First-principles data

According to RPBE//rev-vdW-DF2, the elementary step Si$_{2}$H$_{6}$* → 2 SiH$_{3}$* on a NiSi(111) slab exposing both Ni and Si and precovered with 8.6 CO/nm² (1.16 nm² cell) (remark: the surface itself rearranges; the layer rearranges into a higher form than its reference, and a lower one may exist; the saddle has no imaginary mode on a rigid slab; DFT didn't follow the whole path) has a reverse activation barrier from the separately adsorbed products of 3.01 eV.

At the RPBE level, Ge at the Σ7 (321)[-111] symmetric tilt grain boundary in bcc Mo (one solute atom per 0.93 nm²) (remark: the same calculation in r2SCAN missed its lab check) shows a segregation energy from a substitutional site in bulk Mo (negative if bound) (most stable site) of -0.82 eV.

According to HSEsol, the Zn–vacancy complex (Zn$_{Sn}$–V$_{O}$) in cassiterite (tin(IV) oxide) (in its lowest form at each charge) (remark: the supercell may bias an open shell's anisotropy; not checked against measurements) has a slope of the formation energy with tensile biaxial strain in the (001) plane (charge +1, Fermi level at the valence band top) of -26 meV/%, a slope of the formation energy with tensile strain under uniaxial stress along [100] (charge +1, Fermi level at the valence band top, minimum over orientations) of -8 meV/% and a slope of the formation energy with tensile strain under uniaxial stress along [100] (charge +1, Fermi level at the valence band top, maximum over orientations) of -2 meV/%.

According to r²SCAN, polar orthorhombic (Pca21) ZrO2 with In on 6.25% of the cation sites and compensating vacancies on 1.56% of the O sites ((001) film at +2% biaxial strain, one quasi-random Zr30In2O63 cell, uniform polarization reversal with oxygen crossing the cation planes, through Pbcm) (remark: not checked against measurements) has a switching barrier of 167.6 meV per formula unit, an energy of the reversed state relative to the start, with the dopants left in place of 11.5 meV per formula unit and a spontaneous polarization (half the charge switched along c) of 72.1 μC/cm².

According to transition-state theory on r2SCAN+rVV10 with PBEsol's prefactor, isolated Bi(ads) at step B (triangular microfacet) of Pd(111) (remark: this method missed its lab check on barriers; the slab's magnetism may be an artefact) has a rate per path of hopping on the terrace (25 °C) of 1.5e+10 s⁻¹ and a rate per path of hopping on the terrace (100 °C) of 3.7e+10 s⁻¹.

At the r2SCAN-D4//ωB97X-D3(BJ) level, the gas-phase dissociative electron attachment e⁻ + Co(EtCp)(OH) → Co(OH) + EtCp⁻ (remark: not checked against measurements) shows a thermochemical threshold energy at 0 K of 1.86 eV.

According to ωB97X-D3(BJ), the product complex of the gas-phase ligand exchange Pt(acac)2 + AlI3 → Pt(acac)I + Al(acac)I2 (singlet; acac: acetylacetonate) has a Al-O distance (bond that the reaction forms) of 1.78 Å and a Al-O Mayer bond order (bond that the reaction forms) of 1.73.

At the r2SCAN ΔSCF level, a Zn atom (with a share of the trapped electrons; neighbours O at 1.97, 2.00 and 2.05 Å; nearest metal In at 2.55 Å; 1.98 Å from the defect) at an O vacancy with one H 4.0 Å away (charge -1; as H on metal; the missing O was bonded to 4 Zn; the metals nearest to the vacant site are In at 1.9 Å, Zn at 2.0 Å, Zn at 2.0 Å, Zn at 2.0 Å and In at 3.2 Å) in amorphous In-Zn mixed oxide with a molar In-to-Zn ratio of 1:5 (remark: not checked against measurements; a learned potential made the glass; it may ionize in a larger cell; metals trap two of the electrons, and in HSE06 such forms are almost never as stable as charge +1; without the cell's charged background, about 0.2 eV higher per unit of positive charge) shows a core-level Zn 2p binding-energy shift (relative to its element's mean in the defect-free film) of -0.16 eV.

According to r2SCAN with semicore states, an O atom (bonded to 2 In and 1 Ga at 1.88 to 2.09 Å) in amorphous In-Ga mixed oxide with a molar In-to-Ga ratio of 1:5 (defect-free, quenched sample 7) (remark: such values missed their lab check; a learned potential made the glass) has a quadrupole coupling C_Q of ¹⁷O of 5.88 MHz.

At the r2SCAN+rVV10 level, the etch step (*Ge)(*GeH)2GeH → the surface without it + GeH2(g) (GeH2 leaving, with its neighbour's H) on (110) surface of germanium with every outermost atom terminated by a single hydrogen atom (1.36 nm² cell) (remark: this method missed its lab check on desorption; for the first to leave a perfect terrace) shows a reaction energy (to the separated products) of 4.84 eV.

At the rev-vdW-DF2 level, an ordered monolayer of the sulfonic acid C4H10O3S (R-SO3H → RSO3* + H*, R = butyl, H* on a surface anion) on clean AlN(10-10) surface (3.24 molecules per nm², 1 per cell) (remark: not checked against measurements) shows a reaction energy per molecule (from the uncoated surface and the gas, negative if favourable) of -5.24 eV and a reaction energy per area (from the uncoated surface and the gas, negative if favourable) of -17.0 eV/nm².

According to TASK, an interfacial N dangling bond backed by two Si and one Ga, with F added, in Si$_{3}$N$_{4}$ on the polar faces of Al$_{0.25}$Ga$_{0.75}$N (1.1 Å into the amorphous Si3N4 from interface 1, the metal face, (0001), of Al0.25Ga0.75N against Si3N4) (remark: one site in one model; one charge is only metastable; the glass itself may hold the carrier; a lower structure may be missing; the passivant also bonds to other atoms; the carrier is trapped on other atoms nearby; the same calculation in HSE06 missed its lab check) has a transition level above valence band of Al0.25Ga0.75N (+2/+1) of -0.19 eV.

At the r2SCAN with HSE06 band edges level, Ag on B's site in BN (F-43m) (remark: a further charge may be stable) shows a highest stable charge of 0.00 e and a lowest stable charge of -2 e.

At the rev-vdW-DF2 level, the transition state for diffusion of Cl into the Cu(111) surface (2.0 Cl atoms/nm², between its most stable site on the surface and that 2.15 to 4.3 Å deep) (remark: a whole plane shifted sideways, so it may depend on the slab's size; the saddle leads to a state with a displaced host atom) shows a vibrational frequency of Cl in the fixed host (lower of two modes across the path) of 186 cm⁻¹ and a vibrational frequency of Cl in the fixed host (higher of two modes across the path) of 214 cm⁻¹.

At the r2SCAN+rVV10 level, the etch step (*N)(*O)2Si(NH2) + H2O(g) → (*N)(*O)2Si(OH) + NH3(g) (H2O replacing NH2) on Si$_{2}$N$_{2}$O (amorphous, surface groups per nm²: 1.7 NH$_{2}$, 3.4 OH, 3.4 NH) (at the Si that starts bonded to O at 1.63, O at 1.64, N at 1.71 and N at 1.72 Å, whose 1.71 Å bond breaks, 1.18 nm² cell) (remark: not checked against measurements; its edge-sharing tetrahedra may be unusually reactive; one patch of a glass that a learned potential made; one site of one small amorphous model; the surface is metastable, as it has a lower form) shows a reaction energy (from the separated reactants to the separated products) of -0.40 eV, a reaction energy (from the separated reactants to the adsorbed products, before desorption) of -0.95 eV and a desorption energy of the gaseous product of 0.56 eV.

At the RPBE on r2SCAN geometries level, Be diffusion via vacancies in columbium carbide (Fm-3m, no. 225) (on C's site, paired with a vacancy of C) (remark: the same calculation in r2SCAN missed its lab check; the ideal crystal is unstable in this method; sensitive to the numerical settings) shows an activation energy of diffusion at a fixed vacancy concentration of 2.28 eV.

According to RPBE ΔSCF on r2SCAN+rVV10 geometries, a surface Ta atom (bonded to 5 N, and to Cl of the adsorbate; 0.7 Å below the adsorbate-free surface's top heavy atom; one of 2 alike) beside intact adsorbed ZrCl4 on bare, distorted (100) surface of cubic TaN (coverage 0.65 per nm²) (remark: its lab check passed, but had no case like this; the thin slab distorts; the surface is metastable, as it has a lower form; the slab is probably too thin, so it may be 0.4 eV off; its calibration, in a metal, may not carry over) has a core-level Ta 4f7/2 binding energy (from the Fermi level, calibrated to one measured line) of 23.94 eV.

At the HSE level, the S–vacancy complex (S$_{O}$–V$_{O}$) in monoclinic hafnium(IV) oxide (P2$_{1}$/c, no. 14) (on the O site with 3 Hf neighbours at a mean 2.08 Å and the O site with 3 Hf neighbours at a mean 2.08 Å, net spin 0 μB at charge +2 and 1 μB at charge +1, in a metastable form at charge +1) (remark: it has rearranged away from the named sites; such energies were too low in their lab check) shows a vertical emission energy if radiative (electron capture at charge +2) of 0.40 eV and a vertical photoionization energy (electron release from charge +1) of 2.55 eV.

At the PBEsol ΔSCF on r2SCAN+rVV10 geometries level, an I atom (in H2ISi; bonded to Si, and to Si of the surface) of reacted SiH2I2 (split into H2ISi (on N and Si) and I (on Si)) on bare β-Si3N4(0001) (coverage 0.67 per nm²) (remark: its lab check passed, but had no case like this; the surface is metastable, as it has a lower form; other products may be lower) shows a core-level I 3d5/2 binding energy (from the vacuum level of the adsorbate-free surface, calibrated to one measured line) of 626.53 eV.

According to HSE06 ΔSCF on r2SCAN+rVV10 geometries, a C atom (bonded to 3 H and C) of intact adsorbed EtSH on clean amorphous Al$_{2}$O$_{3}$ (coverage 0.90 per nm²) (remark: its lab check passed, but had no case like this; one small patch, and a learned potential made the glass; at best metastable, as a reacted form is lower) has a core-level C 1s binding energy (from the vacuum level of the adsorbate-free surface, calibrated to one measured line) of 290.99 eV.

At the r²SCAN level, a Si dangling bond (backed by two Si and one Ge, a model of the Pb1 centre) with P in place of the Si near the interface of SiO$_{2}$ on Si$_{0.75}$Ge$_{0.25}$(001) with the in-plane lattice parameter of the Si$_{0.75}$Ge$_{0.25}$ fixed to that of Si (1.0 Å into the Si0.75Ge0.25 from interface 1) (remark: one site in one model; shallow levels aren't counted) shows a stable charge across the gap of Si0.75Ge0.25 of 0.00 e.

According to r²SCAN, the B–vacancy complex (B$_{Ga}$–V$_{As}$) in gallium monoarsenide (net spin 0 μB at charge +3 and 1 μB at charge +2) (remark: one charge is never the lowest (negative U); this method missed its lab check) has a transition level above valence band (+3/+2) of 0.05 eV and a transition level below conduction band (+3/+2) of 0.91 eV.

According to RPBE//rev-vdW-DF2, SiHI2 adsorbed on Si-terminated tetragonal MoSi2(112) precovered with 2.4 (CH3)3CN per nm² (1.65 nm² cell) (remark: the same calculation in rev-vdW-DF2 missed its lab check on clean surfaces) has a formation energy (against HI(g), SiH4(g) and H2(g)) of -0.43 eV.

According to LAK on r2SCAN geometries, a Ga atom (bonded to 3 O and 1 H; to 4 O without the defect; 1.69 Å from the defect) at an O vacancy holding one H (charge +1; as H on metal; the missing O was bonded to 2 Ga and 1 Zn; nearest metals Ga at 1.8 Å, Ga at 1.8 Å, Zn at 2.6 Å, Zn at 3.2 Å and Ga at 3.4 Å) in a-InGaZnO (In:Ga:Zn = 1:3:6) (remark: such values missed their lab check; a learned potential made the glass) has a quadrupole coupling C_Q of ⁷¹Ga of 18.0 MHz.

According to rev-vdW-DF2, decomposition of adsorbed CC(O)CCO to adsorbed CC(C)O and adsorbed CO on the Ir(100) surface (remark: this method missed its lab check) has an activation barrier from the adsorbed reactant of 0.42 eV.

At the HSE level, the S–vacancy complex (S$_{N}$–V$_{N}$) in gallium mononitride (in its lowest form at each charge) (remark: the pair may not be bound; not checked against measurements) shows a relaxation volume (charge +2, Fermi level at the valence band top) of 12.7 Å³, a relaxation volume (charge +2, Fermi level at the conduction band bottom) of 24.9 Å³, a slope of the formation energy with tensile biaxial strain in the (001) plane (charge +2, Fermi level at the valence band top) of -257 meV/%, a slope of the formation energy with tensile strain under uniaxial stress along [100] (charge +2, Fermi level at the valence band top, minimum over orientations) of -111 meV/% and a slope of the formation energy with tensile strain under uniaxial stress along [100] (charge +2, Fermi level at the valence band top, maximum over orientations) of -67 meV/%.

At the HSE06 on r2SCAN+rVV10 geometries level, Pca2₁ Hf$_{0.25}$Zr$_{0.75}$O$_{2}$ with 6.25% Mg on cation sites, compensated by vacancies on 3.12% of O sites (stress-free, one quasi-random Zr23Hf7Mg2O62 cell, uniform polarization reversal through the tetragonal structure) (remark: not checked against measurements) shows a switching barrier of 25.1 meV per formula unit.

At the r²SCAN level, Ta on Hf's site next to interstitial H in HfZrO4 (Pc) (net spin 1 μB at charge -1 and 0 μB at charge -2, in a metastable form at charge -2) (remark: from an extrapolated curve; such barriers missed their lab check, and real ones can be far lower) shows a Marcus capture barrier (electron capture at charge -1) of 0.18 eV.

At the binary-encounter-Bethe (BEB) theory on G0W0 levels//ωB97X-D3(BJ) level, gaseous LaH2(NH2) (name: amidodihydridolanthanum) (remark: not checked against measurements) shows a peak total electron-impact ionization cross section of 10.8 Å² and an electron energy at the peak of the ionization cross section of 60 eV.

At the r²SCAN level, a S-on-O substitution (S$_{O}$) in alpha-quartz germanium(IV) oxide (net spin 0 μB at charge +2 and 1 μB at charge +1, in a metastable form at charge +2) (remark: the same atoms are lower as another defect; the carrier changes its orbital on the way; one vibration describes it poorly; such barriers missed their lab check, and real ones can be far lower) shows a classical capture barrier from the configuration-coordinate curves (hole capture at charge +1) of 0.78 eV.

According to HISS + one-dimensional multiphonon theory with HSE06 coupling, Au on Si's site next to interstitial Cr in diamond cubic Si (Fd-3m) (net spin 2 μB at charge +1 and 3 μB at charge 0) (remark: may be a broken-symmetry spin state; from an extrapolated curve; other routes probably dominate; such values missed their lab check badly, and real capture can be far faster) has a direct multiphonon capture cross-section at 300 K (hole capture at charge 0) of 1.4e-16 cm².

At the r²SCAN level, an O atom (bonded to 3 Ga; 3.02 Å from the defect) (the lower in shift of 2 such) at an O vacancy with one H 2.0 Å away (charge -1; as H on metal; the missing O was bonded to 3 Ga; the metals nearest to the vacant site are Ga at 1.2 Å, Ga at 1.5 Å, Ga at 2.9 Å, Ga at 3.3 Å and Ga at 3.5 Å) in amorphous Ga-Zn mixed oxide with a molar Ga-to-Zn ratio of 5:1 (remark: not checked against measurements; a learned potential made the glass; metals trap two of the electrons; includes a lasting rearrangement of the glass; without the cell's charged background, about 0.2 eV higher per unit of positive charge; with the core hole its sign may differ) shows an initial-state O 1s binding-energy shift (relative to its element's mean in the defect-free film) of 0.10 eV and an initial-state O 1s binding-energy shift (relative to the same atom without the defect) of -0.13 eV.